Calculated properties

an O dangling bond (backed by one Hf) with Cl in place of the O near the interface of amorphous HfO2 on monolayer WSe2, 1.3 Å into the amorphous HfO2 from interface 1 / r²SCAN+rVV10 (remark: one site in one model; not checked against measurements) / passivation reaction energy (negative if exothermic) exchanging atoms with Cl2 molecules and O2 molecules (Fermi level at mid-gap of monolayer WSe2): -0.55 eV